Simulation summary

We ran r²SCAN ΔSCF on r²SCAN+rVV10 geometries on a C atom (in CH3AlCl; bonded to 3 H and Al) of reacted AlMe2Cl (split into CH3AlCl (on O) and CH3 (on Si)) on dried amorphous SiO2, with strained, exposed Si and 1.4 free OH per nm² (coverage 0.69 per nm²) (remark: its lab check passed, but had no case like this; one small patch, and a learned potential made the glass; the surface is metastable, as it has a lower form; other products may be lower) and found that its core-level C 1s binding energy (from the vacuum level of the adsorbate-free surface, calibrated to one measured line) is 290.02 eV.